Simulation summary

| crystal | space group | case | theory | result |
|---|---|---|---|---|
| MnGeS4 | C2/m | sheet, 2 layers | DFT-LDA | work function 6.43 eV |
| RuPt | P-6m2 | (11-20) facet, 4.1 Å film | rMS-RPBEl | surface energy 2.53 J/m2 |
| BaPo | Fm-3m | (110) surface, 12.5 Å film | r2SCAN+D4+SOC | electron affinity (EA) 2.46 eV |
| Cd2Hg3ZnS6 | P3m1 | neutral Cd-on-Zn antisite, 48-atom cell | r2SCAN meta-GGA | average outward movement of the atoms coordinating the defect site 0.142 Å; largest host-atom relaxation distance 0.159 Å |